At the r2SCAN level, V_O near the a-Al<sub>2</sub>O<sub>3</sub>/β-Ga<sub>2</sub>O<sub>3</sub>(-201) interface (3.4 Å deep in the a-Al<sub>2</sub>O<sub>3</sub> layer measured from interface 1, bonded to 3 Al) (remark: one site in one model; a metastable level in HSE06; the same calculation in HSE06 missed its lab check) shows an ε(+1/0) − E<sub>VBM</sub>(β-Ga<sub>2</sub>O<sub>3</sub>) of 2.86 eV.